Computed values

Crystal & Case & Theory & Remark & Quadrupole coupling C_Q of ¹⁷O [MHz] \\
\hline
InGaZnO4 (amorphous, quench rate = 270 K/ps) & O atom (bonded to 1 Ga and 3 Zn; 2.64 Å from the defect) at an O vacancy holding one H (charge -1; as H on metal; the missing O was bonded to 1 In, 1 Ga and 2 Zn; nearest metals Zn at 1.8 Å, In at 2.0 Å, Ga at 2.2 Å, Zn at 2.3 Å and In at 3.4 Å) & LAK on r2SCAN geometries & such values missed their lab check; a learned potential made the glass; it may ionize in a larger cell; metals trap two of the electrons, and in HSE06 such forms are almost never as stable as charge +1; includes a lasting rearrangement of the glass & -2.08 \\